[PET-OMAD-S (machine-learned potential)] Hf1 S5 W1 (space group I4mm, no. 107): volume = 34 Å³ per atom
[PET-OMat-S (machine-learned potential)] Sb2Te3, sheet, -2% biaxial strain in its plane: lowest optical phonon at the zone centre (negative if imaginary) = 44.41 cm⁻¹
[r2SCAN] ordered Ba0.5Ca0.5TiO3 (space group P4/mmm, no. 123), on the lattice of BaCaHf2O6 (remark: doubtful): mean electron effective mass = 0.71 electron masses
[SevenNet-l3i5 (machine-learned potential)] HfTiO4 (space group P-4m2): volume = 11 Å³ per atom
[rev-vdW-DF2] Ge1 S1 Se1 Zn1 (space group P-6m2, no. 187): volume = 27 Å³ per atom
[PBE] Fe4 Ho1 Ni5 Si4 (space group I4/mcm, no. 140) (remark: 4f levels left out): theoretical gap between filled and empty bands at the mesh's k-points, which can be wider than the band gap (0 if under 0.1 eV) = 0.00 eV
[PBE+D3(BJ)] Bi2 In1 S6 Sb1 (space group R3m, no. 160): volume = 24 Å³ per atom
[PET-MAD-S 1.6 (machine-learned potential)] O6 Sc1 Sn2 Ta1 (space group Fm-3m, no. 225), at 5 GPa: volume = 13 Å³ per atom
[PBEsol] YAlS3 (space group R32): theoretical smallest direct gap = 1.792 eV
[PBE+D3(BJ)] Pt1 S1 Se3 V1 (space group P3m1, no. 156), +1.6% biaxial strain in the (0001) plane: strain normal to the (0001) plane = -1.711 %
[PBE] Ag2 Au1 Cu3 Sn2 (space group Pm, no. 6), +0.5% biaxial strain in the (001) plane: density of states within about 0.2 eV of the Fermi level = 0.289 states/eV per atom, energy relative to the unstrained cell = 0.411 meV/atom, mean in-plane stress, positive in tension = 0.727 GPa
[PBEsol] Mg2 O4 Sn1 (space group Pbam, no. 55): theoretical band gap = 2.9 eV
[MS2] N8 Nb4 Ta3 Zr1 (space group P3m1, no. 156): density of states within about 0.4 eV of the Fermi level = 0.224 states/eV per atom
[PBE] CdZn4S5 (space group I-4m2), on the lattice of CdZn4Se5: hole mass (harmonic mean over directions) = 0.317 m_e
[PBE] Co2 Ni1 Ru1 Si8 (space group R3m, no. 160), -2% uniaxial strain along [0001]: mean transverse strain = 0.644 %
[MACE-MPA-0 (machine-learned potential)] As1 Na1 (space group P4/mmm, no. 123): volume = 21 Å³ per atom